Computed values

Compound, System, Theory, Remark, Result
amorphous In-Zn oxide (In:Zn = 2:1), "In atom (bonded to 5 O; 2.43 Å from the defect) at an O vacancy (charge +2; the missing O was bonded to 4 In and 1 Zn; nearest metals Zn at 2.3 Å, In at 2.4 Å, In at 2.4 Å, In at 2.5 Å and In at 2.8 Å)", r2SCAN, "not checked against measurements; a learned potential made the glass; includes a lasting rearrangement of the glass; without the cell's charged background, about 0.2 eV higher per unit of positive charge; with the core hole its sign may differ", initial-state In 1s binding-energy shift (relative to its element's mean in the defect-free film) 0.38 eV; initial-state In 1s binding-energy shift (relative to the same atom without the defect) -0.04 eV
amorphous phase of In-Ga-Zn-O with 3:1:1 cation stoichiometry, "In atom (neighbours O at 2.06, 2.06, 2.10, 2.13 and 2.33 Å; nearest metal Ga at 3.00 Å), quenched sample no. 5, free of defects", r2SCAN, not checked against measurements; a learned potential made the glass, initial-state In 1s binding-energy shift (relative to its element's mean in the defect-free film) -0.08 eV
amorphous In-Zn oxide (In:Zn = 5:1), "In atom (neighbours O at 2.12, 2.17, 2.18, 2.22 and 2.38 Å; H at 1.95 Å; nearest metal In at 3.06 Å; 1.92 Å from the defect) at an O vacancy holding one H (charge +1; as H on metal; the missing O was bonded to 3 In; nearest metals In at 1.9 Å, In at 2.0 Å, In at 2.1 Å, In at 3.6 Å and In at 3.7 Å)", r2SCAN, "not checked against measurements; a learned potential made the glass; without the cell's charged background, about 0.2 eV higher per unit of positive charge; with the core hole its sign may differ", initial-state In 1s binding-energy shift (relative to its element's mean in the defect-free film) 0.60 eV; initial-state In 1s binding-energy shift (relative to the same atom without the defect) 0.41 eV
amorphous phase of In-Ga-Zn-O with 10:1:1 cation stoichiometry, "In atom (bonded to 5 O; 3.78 Å from the defect) at an O vacancy holding one H (charge +1; as H on metal; the missing O was bonded to 1 In, 1 Ga and 1 Zn; nearest metals Ga at 1.8 Å, Zn at 2.0 Å, In at 2.2 Å, In at 3.3 Å and In at 3.7 Å)", r2SCAN, "not checked against measurements; a learned potential made the glass; the structure isn't a minimum in HSE06; without the cell's charged background, about 0.2 eV higher per unit of positive charge; with the core hole its sign may differ", initial-state In 1s binding-energy shift (relative to its element's mean in the defect-free film) 0.42 eV; initial-state In 1s binding-energy shift (relative to the same atom without the defect) 0.03 eV
amorphous In-Ga-Zn oxide (In:Ga:Zn = 2:1:2), "In atom (bonded to 5 O; 3.58 Å from the defect) at interstitial H (charge -1; as a hydroxyl; nearest metals Zn at 2.6 Å, Zn at 2.7 Å, In at 2.7 Å, Ga at 3.0 Å and Zn at 3.2 Å)", r2SCAN, "not checked against measurements; a learned potential made the glass; it may ionize in a larger cell; metals trap two of the electrons, and in HSE06 such forms are almost never as stable as charge +1; includes a lasting rearrangement of the glass; without the cell's charged background, about 0.2 eV higher per unit of positive charge; with the core hole its sign may differ", initial-state In 1s binding-energy shift (relative to its element's mean in the defect-free film) 0.40 eV; initial-state In 1s binding-energy shift (relative to the same atom without the defect) 0.09 eV
amorphous In-Ga oxide (In:Ga = 2:1), "In atom (bonded to 6 O; 3.89 Å from the defect) at an O vacancy (charge 0; the missing O was bonded to 4 In; nearest metals In at 1.6 Å, In at 2.2 Å, In at 2.2 Å, In at 2.6 Å and In at 3.6 Å)", r2SCAN, not checked against measurements; a learned potential made the glass; with the core hole its sign may differ, initial-state In 1s binding-energy shift (relative to its element's mean in the defect-free film) 0.00 eV; initial-state In 1s binding-energy shift (relative to the same atom without the defect) 0.20 eV
amorphous phase of In-Ga-Zn-O with 4:1:1 cation stoichiometry, "In atom (bonded to 4 O and 2 H; to 5 O without the defect; 1.93 Å from the defect) at an O vacancy holding two H (charge 0; as two H on metals; the missing O was bonded to 3 In; nearest metals In at 2.1 Å, In at 2.2 Å, In at 2.2 Å, In at 3.0 Å and In at 3.4 Å)", r2SCAN, not checked against measurements; a learned potential made the glass; with the core hole its sign may differ, initial-state In 1s binding-energy shift (relative to its element's mean in the defect-free film) 0.35 eV; initial-state In 1s binding-energy shift (relative to the same atom without the defect) 0.32 eV
a-In2O3, "In atom (bonded to 6 O; 2.72 Å from the defect) at interstitial H (charge -1; as a hydroxyl; nearest metals In at 2.5 Å, In at 2.7 Å, In at 2.9 Å, In at 2.9 Å and In at 3.1 Å)", r2SCAN, "not checked against measurements; a learned potential made the glass; the structure isn't a minimum in HSE06; it may ionize in a larger cell; metals trap two of the electrons, and in HSE06 such forms are almost never as stable as charge +1; without the cell's charged background, about 0.2 eV higher per unit of positive charge; with the core hole its sign may differ", initial-state In 1s binding-energy shift (relative to its element's mean in the defect-free film) 0.21 eV; initial-state In 1s binding-energy shift (relative to the same atom without the defect) 0.10 eV
amorphous InGaZnO4, "In atom (bonded to 6 O; 3.29 Å from the defect) at an O vacancy with one H 2.4 Å away (charge -1; as H on metal; the missing O was bonded to 3 In and 1 Ga; the metals nearest to the vacant site are Ga at 1.4 Å, In at 1.9 Å, In at 2.1 Å, In at 2.5 Å and Ga at 3.4 Å)", r2SCAN, "not checked against measurements; a learned potential made the glass; it may ionize in a larger cell; metals trap two of the electrons, and in HSE06 such forms are almost never as stable as charge +1; without the cell's charged background, about 0.2 eV higher per unit of positive charge; with the core hole its sign may differ", initial-state In 1s binding-energy shift (relative to its element's mean in the defect-free film) -0.12 eV; initial-state In 1s binding-energy shift (relative to the same atom without the defect) -0.12 eV
amorphous In-Ga-Zn oxide (In:Ga:Zn = 2:1:3), "In atom (bonded to 6 O; 2.91 Å from the defect) at interstitial H (charge +1; as a hydroxyl; nearest metals Ga at 2.2 Å, Zn at 2.4 Å, Zn at 2.6 Å, Ga at 2.9 Å and In at 2.9 Å)", r2SCAN, "not checked against measurements; a learned potential made the glass; without the cell's charged background, about 0.2 eV higher per unit of positive charge; with the core hole its sign may differ", initial-state In 1s binding-energy shift (relative to its element's mean in the defect-free film) 0.59 eV; initial-state In 1s binding-energy shift (relative to the same atom without the defect) 0.36 eV
amorphous In-Ga mixed oxide with a molar In-to-Ga ratio of 3:1, "In atom (bonded to 5 O and 1 H; to 6 O without the defect; 2.06 Å from the defect) at interstitial H (charge -1; as H on metal; nearest metals In at 1.8 Å, In at 2.1 Å, In at 2.8 Å, In at 2.9 Å and In at 3.5 Å)", r2SCAN, "not checked against measurements; a learned potential made the glass; usually not the lowest form at this charge; without the cell's charged background, about 0.2 eV higher per unit of positive charge; with the core hole its sign may differ", initial-state In 1s binding-energy shift (relative to its element's mean in the defect-free film) 0.57 eV; initial-state In 1s binding-energy shift (relative to the same atom without the defect) 0.53 eV
amorphous phase of In-Ga-Zn-O with 5:1:6 cation stoichiometry, "In atom (bonded to 4 O; to 5 O without the defect; 3.52 Å from the defect) at two interstitial H from a split H2 (charge 0; as one H on metal and a hydroxyl; the metals nearest to either H are Zn at 1.7 Å, Zn at 1.8 Å, In at 2.7 Å, Zn at 2.7 Å and Zn at 2.7 Å)", r2SCAN, not checked against measurements; a learned potential made the glass; with the core hole its sign may differ, initial-state In 1s binding-energy shift (relative to its element's mean in the defect-free film) 0.17 eV; initial-state In 1s binding-energy shift (relative to the same atom without the defect) 0.00 eV
amorphous phase of In-Ga-Zn-O with 1:1:2 cation stoichiometry, "In atom (bonded to 6 O; 3.72 Å from the defect) at an O vacancy holding one H (charge -1; as H on metal; the missing O was bonded to 1 In and 3 Zn; nearest metals Zn at 1.7 Å, In at 1.8 Å, Zn at 2.2 Å, Zn at 2.5 Å and Zn at 3.5 Å)", r2SCAN, "not checked against measurements; a learned potential made the glass; it may ionize in a larger cell; metals trap two of the electrons, and in HSE06 such forms are almost never as stable as charge +1; without the cell's charged background, about 0.2 eV higher per unit of positive charge; with the core hole its sign may differ", initial-state In 1s binding-energy shift (relative to its element's mean in the defect-free film) 0.10 eV; initial-state In 1s binding-energy shift (relative to the same atom without the defect) 0.07 eV
amorphous In-Ga-Zn oxide (In:Ga:Zn = 3:2:1), "In atom (bonded to 6 O; 2.66 Å from the defect) at interstitial H (charge -1; as H on metal; nearest metals In at 1.8 Å, In at 1.9 Å, In at 2.7 Å, In at 3.0 Å and Zn at 3.2 Å)", r2SCAN, "not checked against measurements; a learned potential made the glass; usually not the lowest form at this charge; without the cell's charged background, about 0.2 eV higher per unit of positive charge; with the core hole its sign may differ", initial-state In 1s binding-energy shift (relative to its element's mean in the defect-free film) 0.04 eV; initial-state In 1s binding-energy shift (relative to the same atom without the defect) 0.09 eV
amorphous In-Ga-Zn oxide (In:Ga:Zn = 1:2:1), "In atom (with a share of the trapped electrons; neighbours O at 2.11, 2.22 and 2.59 Å; nearest metal Zn at 2.64 Å; 3.1 Å from the defect) at interstitial H (charge -1; as a hydroxyl; nearest metals In at 2.6 Å, In at 2.6 Å, Ga at 2.7 Å, Ga at 2.8 Å and Ga at 3.0 Å)", r2SCAN, "not checked against measurements; a learned potential made the glass; metals trap two of the electrons, and in HSE06 such forms are almost never as stable as charge +1; includes a lasting rearrangement of the glass; without the cell's charged background, about 0.2 eV higher per unit of positive charge; with the core hole its sign may differ", initial-state In 1s binding-energy shift (relative to its element's mean in the defect-free film) 0.76 eV; initial-state In 1s binding-energy shift (relative to the same atom without the defect) 1.07 eV
amorphous phase of In-Ga-Zn-O with 2:3:1 cation stoichiometry, "In atom (bonded to 6 O; 2.98 Å from the defect) at interstitial H (charge +1; as a hydroxyl; nearest metals Zn at 2.3 Å, Zn at 2.4 Å, Ga at 2.4 Å, Ga at 2.5 Å and In at 3.0 Å)", r2SCAN, "not checked against measurements; a learned potential made the glass; without the cell's charged background, about 0.2 eV higher per unit of positive charge; with the core hole its sign may differ", initial-state In 1s binding-energy shift (relative to its element's mean in the defect-free film) 0.18 eV; initial-state In 1s binding-energy shift (relative to the same atom without the defect) 0.26 eV
amorphous In-Ga mixed oxide with a molar In-to-Ga ratio of 1:2, "In atom (bonded to 6 O; 3.35 Å from the defect) at interstitial H (charge -1; as H on metal; nearest metals Ga at 1.7 Å, Ga at 1.9 Å, In at 3.3 Å, Ga at 3.4 Å and Ga at 3.4 Å)", r2SCAN, "not checked against measurements; a learned potential made the glass; usually not the lowest form at this charge; without the cell's charged background, about 0.2 eV higher per unit of positive charge; with the core hole its sign may differ", initial-state In 1s binding-energy shift (relative to its element's mean in the defect-free film) 0.27 eV; initial-state In 1s binding-energy shift (relative to the same atom without the defect) -0.30 eV
amorphous In-Ga-Zn oxide (In:Ga:Zn = 1:4:1), "In atom (neighbours O at 2.03, 2.12, 2.12, 2.25 and 2.31 Å; nearest metal Ga at 2.99 Å; 2.46 Å from the defect) at an O vacancy (charge +2; the missing O was bonded to 3 In and 1 Ga; nearest metals In at 2.4 Å, In at 2.5 Å, In at 2.5 Å, Ga at 2.5 Å and Ga at 3.2 Å)", r2SCAN, "not checked against measurements; a learned potential made the glass; includes a lasting rearrangement of the glass; without the cell's charged background, about 0.2 eV higher per unit of positive charge; with the core hole its sign may differ", initial-state In 1s binding-energy shift (relative to its element's mean in the defect-free film) 0.19 eV; initial-state In 1s binding-energy shift (relative to the same atom without the defect) -0.24 eV
amorphous In-Ga mixed oxide with a molar In-to-Ga ratio of 1:1, "In atom (bonded to 4 O; to 5 O without the defect; 2.44 Å from the defect) at an O vacancy holding one H (charge +1; as H on metal; the missing O was bonded to 1 In and 2 Ga; nearest metals Ga at 1.9 Å, Ga at 1.9 Å, In at 2.4 Å, In at 3.4 Å and Ga at 3.5 Å)", r2SCAN, "not checked against measurements; a learned potential made the glass; without the cell's charged background, about 0.2 eV higher per unit of positive charge; with the core hole its sign may differ", initial-state In 1s binding-energy shift (relative to its element's mean in the defect-free film) 0.35 eV; initial-state In 1s binding-energy shift (relative to the same atom without the defect) 0.57 eV
amorphous In-Zn mixed oxide with a molar In-to-Zn ratio of 1:3, "In atom (bonded to 5 O; to 6 O without the defect; 2.38 Å from the defect) at an O vacancy holding one H (charge +1; as H on metal; the missing O was bonded to 1 In and 3 Zn; nearest metals Zn at 2.0 Å, Zn at 2.1 Å, In at 2.4 Å, Zn at 2.8 Å and Zn at 3.4 Å)", r2SCAN, "not checked against measurements; a learned potential made the glass; without the cell's charged background, about 0.2 eV higher per unit of positive charge; with the core hole its sign may differ", initial-state In 1s binding-energy shift (relative to its element's mean in the defect-free film) 0.10 eV; initial-state In 1s binding-energy shift (relative to the same atom without the defect) 0.47 eV
amorphous In-Ga mixed oxide with a molar In-to-Ga ratio of 1:5, "In atom (bonded to 6 O; 3.43 Å from the defect) at an O vacancy (charge +2; the missing O was bonded to 1 In and 2 Ga; nearest metals Ga at 2.5 Å, In at 2.7 Å, In at 3.4 Å, Ga at 3.6 Å and Ga at 3.7 Å)", r2SCAN, "not checked against measurements; a learned potential made the glass; includes a lasting rearrangement of the glass; without the cell's charged background, about 0.2 eV higher per unit of positive charge; with the core hole its sign may differ", initial-state In 1s binding-energy shift (relative to its element's mean in the defect-free film) -0.13 eV; initial-state In 1s binding-energy shift (relative to the same atom without the defect) -0.30 eV
amorphous phase of In-Ga-Zn-O with 3:1:2 cation stoichiometry, "In atom (bonded to 5 O and 1 H; to 6 O without the defect; 2.18 Å from the defect) at interstitial H (charge -1; as H on metal; nearest metals Zn at 1.7 Å, In at 1.9 Å, In at 2.2 Å, In at 2.8 Å and In at 3.2 Å)", r2SCAN, "not checked against measurements; a learned potential made the glass; usually not the lowest form at this charge; without the cell's charged background, about 0.2 eV higher per unit of positive charge; with the core hole its sign may differ", initial-state In 1s binding-energy shift (relative to its element's mean in the defect-free film) -0.07 eV; initial-state In 1s binding-energy shift (relative to the same atom without the defect) 0.22 eV
amorphous In-Zn mixed oxide with a molar In-to-Zn ratio of 1:2, "In atom (bonded to 4 O; to 5 O without the defect; 2.44 Å from the defect) at an O vacancy (charge +2; the missing O was bonded to 1 In and 3 Zn; nearest metals Zn at 2.3 Å, In at 2.4 Å, Zn at 2.8 Å, Zn at 2.9 Å and Zn at 3.0 Å)", r2SCAN, "not checked against measurements; a learned potential made the glass; without the cell's charged background, about 0.2 eV higher per unit of positive charge; with the core hole its sign may differ", initial-state In 1s binding-energy shift (relative to its element's mean in the defect-free film) 0.63 eV; initial-state In 1s binding-energy shift (relative to the same atom without the defect) 0.49 eV
amorphous In-Zn oxide (In:Zn = 1:5), "In atom (bonded to 4 O; 3.93 Å from the defect) at an O vacancy (charge +2; the missing O was bonded to 2 In and 2 Zn; nearest metals In at 2.4 Å, In at 2.5 Å, Zn at 2.6 Å, Zn at 2.6 Å and Zn at 3.4 Å)", r2SCAN, "not checked against measurements; a learned potential made the glass; without the cell's charged background, about 0.2 eV higher per unit of positive charge; with the core hole its sign may differ", initial-state In 1s binding-energy shift (relative to its element's mean in the defect-free film) 0.46 eV; initial-state In 1s binding-energy shift (relative to the same atom without the defect) -0.05 eV
amorphous phase of In-Ga-Zn-O with 5:1:3 cation stoichiometry, "In atom (bonded to 6 O; to 5 O without the defect; 2.56 Å from the defect) at interstitial H (charge -1; as a hydroxyl; nearest metals Zn at 2.6 Å, Zn at 2.6 Å, In at 2.6 Å, In at 2.6 Å and Ga at 2.7 Å)", r2SCAN, "not checked against measurements; a learned potential made the glass; metals trap two of the electrons, and in HSE06 such forms are almost never as stable as charge +1; includes a lasting rearrangement of the glass; without the cell's charged background, about 0.2 eV higher per unit of positive charge; with the core hole its sign may differ", initial-state In 1s binding-energy shift (relative to its element's mean in the defect-free film) 0.13 eV; initial-state In 1s binding-energy shift (relative to the same atom without the defect) -0.19 eV